DFT results

1. cobalt palladium germanide Co₃PdGe₄ (space group C2/m, no. 12): MACE-MPA-0 (machine-learned potential) (remark: without LO-TO splitting) highest zone-center phonon 252 cm-1
2. TiSiN₂O (space group Cc, no. 9): MACE-MPA-0+D3(BJ) (machine-learned potential) (remark: doubtful: it relaxed to a cell whose proportions differ from the given one's by over 8%) elastic Debye temperature 580.4 K